{"formula": "ZrTaC2", "sg": "R-3m", "xc": "DFT-PBEsol", "ρ0λ within the basal plane [10⁻¹⁶ Ω m²]": 10.76, "c-axis resistivity–mean free path product [10⁻¹⁶ Ω m²]": 9.416}